Computed values

CaGe2PdPt [I-4m2] by DFT (PBEsol) → lowest zone-center optical phonon frequency (negative if imaginary) 57.16 cm⁻¹
HfCu2Al [P63/mmc] by DFT (PBEsol) → elastic stiffness constant C33 271.2 GPa, elastic stiffness constant C44 77.95 GPa, VRH Poisson's ratio 0.268, longitudinal acoustic velocity (polycrystalline average) 5.212 km/s, isotropic aggregate VS 2.933 km/s, ΘD (elastic) 396.0 K
FeSi2Ti2 (010) [C2/m], t_film = 7.5 Å by PET-OMat-S (machine-learned potential) → E_surf 2.31 J/m²
AuBiIn2Sn (11-20) [P3m1], t_film = 9.0 Å by DFT (PBEsol) → electron work function 4.11 eV
RuFeCoGa [F-43m], Al substituting for Co, 1 in 8 by r2SCAN meta-GGA → lattice parameter a 5.865 angstrom, average bond length at the dopant site (8 nearest neighbors) 2.618 angstrom, atomic volume change ΔΩ/Ω0 1.026 %
GeO3Zn [Pnma], B(Ge) center, dopant: B, 12.5% by DFT (PBEsol) → total spin magnetic moment of the cell 1 μB, largest atomic spin magnetic moment 0.385 μB
Mo4NbW (100) [Cmm2], t_film = 7.9 Å by r2SCAN meta-GGA → electron work function 3.94 eV
Bi4O11Ta2 [P-1], Ge(Bi) center (site 3 of 4), 1/8 substitution by SCAN+rVV10 (remark: doubtful) → calculated largest Eg near the Fermi energy 1.184 eV
Ag2Al4Cu (110) [Imm2], t_film = 11.3 Å by DFT (PBEsol) → density of states within about 0.2 eV of the Fermi energy 0.300 states/eV per atom
Hf2S4TaTe2 [Cm] by rVV10 → heat of formation -1.05 eV/atom
Mn4Nb5W (110) [P4/mmm], t_film = 8.7 Å by SevenNet-0 (machine-learned potential) → E_surf 2.39 J/m²
GeSi5 [Cc] by DD-r2SCANH → calculated largest Eg near the Fermi energy 1.161 eV, calculated HOMO-LUMO gap 1.161 eV
Fe2Pd7 [Fmmm] by r2SCAN meta-GGA → heat of formation -0.16 eV/atom
MoN [P31c] by r2SCAN meta-GGA → density of states within about 0.4 eV of the Fermi energy 0.362 states/eV per atom
O5Sc6 [C2/m], V(O) (q = 0) center (site 2 of 3), 33-atom simulation cell, O-rich chemical potentials by r2SCAN meta-GGA → formation energy 6.31 eV
lithium azide (LiN3) [C2/m], (010) surface, 9.9 Å film by TASK → calculated Eg (direct) 5.241 eV